Simulation summary

When N substituting for O neighboring a Zn antisite on the Ga site (N_O–Zn_Ga) in InGaZnO4 (P2/m) (row-ordered Ga/Zn, q = +1, S = 1/2, O site coordinated by 2 Ga and 2 Zn (mean distance 1.99 Å), approximately Cs symmetry) is calculated with r2SCAN on HSE06 geometries (remark: this charge is never the stable one), the total net spin on gallium atoms is 0.00 electrons, the total net spin on indium atoms is 0.00 electrons, the total net spin on nitrogen atoms is 0.52 electrons, the total net spin on oxygen atoms is 0.41 electrons and the total net spin on zinc atoms is 0.07 electrons.